{"compound": "MgZrCo", "space_group": "Cmcm, #63", "method": "PBEsol", "Debye temperature from elastic constants [K]": 329.0}
{"compound": "BaSe2S", "space_group": "P-421m, #113", "method": "HISS", "Debye temperature from elastic constants [K]": 217.8}
{"compound": "PdZn2", "space_group": "P4/mmm, #123", "method": "PBEsol", "Debye temperature from elastic constants [K]": 256.4}
{"compound": "Ge5SSe3Te", "space_group": "R3m", "method": "PBEsol", "Debye temperature from elastic constants [K]": 280.3}
{"compound": "Al3NP2", "space_group": "C222", "method": "PBEsol", "Debye temperature from elastic constants [K]": 606.4}
{"compound": "Cs2AuBr", "space_group": "P4/mmm, #123", "method": "PBEsol", "Debye temperature from elastic constants [K]": 122.4}
{"compound": "Rb2AsBr5", "space_group": "I4mm", "method": "BLYP", "Debye temperature from elastic constants [K]": 100.9}
{"compound": "MoAl7", "space_group": "P2/m, #10", "method": "PBEsol", "Debye temperature from elastic constants [K]": 449.8}
{"compound": "ScFe2In", "space_group": "Fm-3m, #225", "method": "PBEsol", "Debye temperature from elastic constants [K]": 262.6}
{"compound": "RbInS2", "space_group": "I-4m2, #119", "method": "PBEsol", "Debye temperature from elastic constants [K]": 228.5}
{"compound": "La2OCl", "space_group": "R-3m, #166", "method": "PBEsol", "Debye temperature from elastic constants [K]": 303.8}
{"compound": "NiGeF6", "space_group": "R-3", "method": "PBEsol", "Debye temperature from elastic constants [K]": 425.6}